Simulation summary

a-SiO₂ with a surface OH coverage of 4.1 per nm², MoF6 adsorbed on a full inhibitor layer of trimethoxy(propyl)silane (bound by Si(nPr)(OMe)3 + H* → SiC5H13O2* + CH4O; 2.8 per nm²), 1.45 nm² surface unit cell | transition-state theory on optB88-vdW//r2SCAN+rVV10 (remark: not checked against measurements; one patch of a glass that a learned potential made; the slab has a lower form; with estimated vibrations) | log10 of the rate constant of molecular desorption in s⁻¹ (250 °C) 13.0